DFT results

When OSiZn3 [Imma] is calculated with N12, the theoretical electronic band gap is 0.00 eV.

When C10H14FeN4O12 [P-1] (external pressure of 2 GPa) is calculated with B1WC, the theoretical electronic band gap is 1.64 eV.